bare (110) face of tungsten, Mo(CO)6 adsorbed on a full inhibitor layer of N,N-dimethylaniline (bound by PhNMe2 → C8H10N* + ½ H2; 2.0 per nm²), less one molecule per cell,, cell footprint 1.48 nm² | r2SCAN+rVV10 (remark: the adsorbed molecule has taken so much charge that it has all but reacted) | shortest distance from the molecule's C to the surface's W: 2.07 Å | height of the precursor's Mo above the undisturbed layer's top heavy atom: -0.8 Å | net Bader charge of the adsorbed molecule: -3.79 e